Computed values

| Compound | Space group | System | Theory | Remark | Result |
|---|---|---|---|---|---|
| TiZrGe | P4/nmm | - | DFT-HSE06 | - | average DOS within approximately ±0.4 eV of the Fermi level 0.657 states/eV per atom; maximum zone-centre vibrational frequency of the computational cell 280.5 cm^-1 |
| GeSi2C2Sn | P3m1 | +5.4% shear strain between [1-100] and [11-20] | DFT-PBEsol | doubtful: the k-mesh, or the interpolation on it, may be too coarse | λ 0.349 |
| ordered SrTa0.5Nb0.5F7 | Pm, No. 6 | -1.5% biaxial strain parallel to (001) | DFT-PBEsol | - | strain energy E_s 1.765 meV/atom; mean in-plane stress (negative in compression) -1.411 GPa |
| BaSr3Zn2 | P4mm | +2% uniaxial strain along [001] | DFT-r2SCAN | without LO-TO splitting | highest phonon wavenumber at q = 0 (without LO–TO splitting) 111 cm^-1 |
| GeOTi2 | R-3m, No. 166 | - | DFT-r2SCAN | doubtful | Drude plasma frequency for light polarized along c 2.868 eV |
| Hf2PdSb3 | P-4m2, No. 115 | - | mBEEF | - | volume 21 Å^3/atom |
| Lu2N3Zr | P-3m1, No. 164 | - | DFT-PBEsol | - | ρλ perpendicular to the c-axis 14.35 10⁻¹⁶ Ω m²; ρλ product along [001] 28.88 10⁻¹⁶ Ω m²; Poisson's ratio ν_H in the Hill approximation 0.194; longitudinal acoustic velocity (polycrystalline average) 6.379 km s⁻¹; polycrystalline shear wave velocity 3.932 km s⁻¹; Debye temperature derived from elastic moduli 556.7 K |
| C3GeSi5Sn3 | Cm, No. 8 | +1.5% biaxial strain parallel to (001) | DFT-PBEsol | - | volume 19 Å^3/atom |